DFT results

Within ωB97M-V//ωB97X-D3(BJ), the gas-phase ion-pair dissociation e⁻ + CH₂=CHCN → CH₂CCN⁺ + H⁻ + e⁻ (parent molecule: acrylonitrile) (remark: not checked against measurements) is found to have a thermochemical threshold E<sub>th</sub>(0 K) of 12.92 eV.

Within PBE0-D3(BJ)//ωB97X-D3(BJ), the gas-phase dissociative ionization e⁻ + GeHMeCl → GeHMe⁺ + Cl + 2 e⁻ (remark: not checked against measurements) is found to have a thermochemical threshold E<sub>th</sub>(0 K) of 11.49 eV.

the NiPr<sub>2</sub>⁻ + GaH<sub>2</sub> fragmentation channel in DEA to gaseous GaH<sub>2</sub>(NiPr<sub>2</sub>) was studied in B2GP-PLYP-D3(BJ)//ωB97X-D3(BJ) (remark: not checked against measurements), where its thermochemical threshold E<sub>th</sub>(0 K) equals 2.75 eV.

the gas-phase dissociative electron attachment e⁻ + SiH3(iPr) → SiH3 + iPr⁻ was studied in PBE0-D3(BJ)//ωB97X-D3(BJ) (remark: not checked against measurements), where its thermochemical threshold E<sub>th</sub>(0 K) equals 3.64 eV.

the gas-phase dissociative ionization e⁻ + CrO(OH) → CrO⁺ + OH + 2 e⁻ was studied in CCSD(T)//ωB97X-D3(BJ) (remark: not checked against measurements; some of this molecule's thresholds have a large triples correction; spin-contaminated), where its thermochemical threshold E<sub>th</sub>(0 K) equals 12.94 eV.

the gas-phase dissociative electron attachment e⁻ + ZrCl3(NEt2) → ZrCl2(NEt2)⁻ + Cl was studied in ωB97M-V//ωB97X-D3(BJ) (remark: not checked against measurements), where its thermochemical threshold E<sub>th</sub>(0 K) equals 4.20 eV.

Ru⁻ formation from gaseous Ru(PH<sub>3</sub>) by electron attachment with loss of neutral PH<sub>3</sub> was studied in r2SCAN-D4//ωB97X-D3(BJ) (remark: not checked against measurements; a species has a lower, rearranged form; an atom's spin-orbit lowering may be too small), where its thermochemical threshold E<sub>th</sub>(0 K) equals 0.28 eV.

the dissociative (e,2e) reaction of gas-phase SnCl<sub>3</sub>I leading to neutral SnCl<sub>3</sub> and the I⁺ ion was studied in PBE0-D3(BJ)//ωB97X-D3(BJ) (remark: not checked against measurements), where its thermochemical threshold E<sub>th</sub>(0 K) equals 12.77 eV.

Within PBE0-D3(BJ)//ωB97X-D3(BJ), the gas-phase dissociative ionization e⁻ + SiEtF → SiF⁺ + C2H5 + 2 e⁻ (remark: not checked against measurements) is found to have a thermochemical threshold E<sub>th</sub>(0 K) of 10.43 eV.

Within r2SCAN-D4//ωB97X-D3(BJ), the gas-phase dissociative ionization e⁻ + Si(NMe2)(OMe)2 → Si(NMe2)(OMe) + OCH3⁺ (rearranged) + 2 e⁻ (remark: not checked against measurements) is found to have a thermochemical threshold E<sub>th</sub>(0 K) of 10.24 eV.

Within ωB97M-V//ωB97X-D3(BJ), the gas-phase reaction e + FeCl(CO)<sub>4</sub> → CO⁺ + FeCl(CO)<sub>3</sub> + 2e (remark: not checked against measurements; a ground state's spin is unsure) is found to have a thermochemical threshold E<sub>th</sub>(0 K) of 15.07 eV.

the gas-phase dissociative electron attachment e⁻ + nBuSH → nPr + CH2SH⁻ (parent molecule: 1-butanethiol) was studied in r2SCAN-D4//ωB97X-D3(BJ) (remark: not checked against measurements), where its thermochemical threshold E<sub>th</sub>(0 K) equals 2.69 eV.

the O<sub>2</sub>CH-loss channel giving rearranged [Pd(O<sub>2</sub>CH)]⁻ in gas-phase DEA to Pd(O<sub>2</sub>CH)<sub>2</sub> was studied in r2SCAN-D4//ωB97X-D3(BJ) (remark: not checked against measurements), where its thermochemical threshold E<sub>th</sub>(0 K) equals 2.03 eV.

Within ωB97M-V//ωB97X-D3(BJ), the gas-phase dissociative electron attachment e⁻ + nOctSH → CH3CH2CH2CH2CH2CH2CH2CH2⁻ + SH (parent molecule: 1-octanethiol) (remark: not checked against measurements) is found to have a thermochemical threshold E<sub>th</sub>(0 K) of 3.15 eV.

Within B2GP-PLYP-D3(BJ)//ωB97X-D3(BJ), the dipolar dissociation (DD) channel e⁻ + GeH<sub>2</sub> → H⁻ + [GeH]⁺ + e⁻ (gas phase) (remark: not checked against measurements) is found to have a thermochemical threshold E<sub>th</sub>(0 K) of 10.06 eV.

the gas-phase dissociative ionization e⁻ + InCpCl2 → InCl2 + Cp⁺ + 2 e⁻ was studied in r2SCAN-D4//ωB97X-D3(BJ) (remark: not checked against measurements), where its thermochemical threshold E<sub>th</sub>(0 K) equals 10.25 eV.